Ga4GeAs2Te (I-42m)
functional: AMSET without the carriers' screening of phonons (r²SCAN's bands fitted to HSE06's, with spin-orbit coupling)
hole mobility at 600 K (AMSET): 147 cm2/V·s
maximum p-type power factor at 600 K from AMSET: 33.5 μW/(cm K²)
p-type Seebeck coefficient S (10¹⁹ cm⁻³, 600 K, AMSET): 333 μV K⁻¹
p-type zT_max at 600 K for an assumed κ_lat: 1.01
AMSET-calculated p-type mobility at 600 K along the axis with the second-highest mobility: 155 cm2/V·s
polar optical phonon scattering rate of holes in the pure crystal at 600 K: 25.7 per ps

Sr12Al14O33 (I-4)
functional: the Bethe-Salpeter equation (on r²SCAN's bands)
BSE binding energy of the lowest singlet exciton: 0.627 eV
E(S1) − E(T1): 21.4 meV
E(first non-dark singlet) − E(S1): 0.000 meV

CuPt-ordered GaAlAs2
functional: Boltzmann equation in the hybrid HSE06
proportion of lattice thermal conductivity due to interband phonon tunnelling at 300 K (Boltzmann transport, HSE06): 0.17 %
HSE06 Boltzmann-transport lattice thermal conductivity anisotropy (highest/lowest direction) at 300 K: 1.18
HSE06-BTE phonon thermal conductivity at 300 K, minimised over all directions: 39.36 W/m-K
average phonon linewidth as a percentage of frequency at 300 K from a BTE calculation at the HSE06 level: 0.31 %
average lattice thermal conductivity at 300 K (HSE06): 44.2 W/m-K
expt.: Al0.5Ga0.5As (alloy, F-43m): thermal conductivity 11 W/(m K) (alloy)

tetragonal Cs2In7Sb (P-4m2)
functional: r2SCAN
E_f: -0.3 eV per atom

Zn2TeS (P-4m2)
functional: PBEsol, with the gap widened to HSE06's
ε∞ (scissor-corrected to the HSE06 gap): 6.5
ε_static (Eg widened to the HSE06 value): 9.7

B2 NiAl (Pm-3m)
functional: r2SCAN
ρ(300 K) for 8 nm × 8 nm wire (r2SCAN, SOC-corrected where applicable): 15.1 μΩ cm
Drude relaxation time at 300 K: 16.77 fs
r2SCAN Ziman electron-phonon resistivity at 77 K, SOC-corrected where applicable: 0.76 μΩ cm
unscreened plasma frequency ωp from the r²SCAN functional: 7.30 eV
r2SCAN phonon-limited temperature coefficient of resistivity α at 300 K with any correction for spin-orbit coupling: 0.373 % per K
resistivity along the most resistive direction divided by that along the least resistive (r²SCAN, any spin-orbit correction included): 1.00

CaLaFeTaO6 (Pc)
functional: HSE06
calculated band gap: 2.9 eV

monoclinic Cu2CdSnSeS3 (Cm), temperature: 300
functional: Boltzmann equation in PET-MAD, on a structure that the potential relaxed and DFT didn't
wave-like tunneling fraction of κL at 300 K from the Boltzmann transport equation with a machine learning potential: 3.00 %
MLIP-BTE ratio of four-phonon to total scattering for heat-conducting modes at T = 300 K: 19.0 %
thermal-conductivity-weighted median phonon mean free path at 300 K from the BTE with a machine-learning interatomic potential: 110.9 nm
aa component of the lattice thermal conductivity tensor at 300 K (phonon Boltzmann equation, ML interatomic potential): 4.67 W/m-K
lattice thermal conductivity along the b axis at 300 K from the Boltzmann transport equation with a machine-learning potential: 3.99 W/m-K
κph ∥ c (300 K, BTE, ML potential): 4.19 W/m-K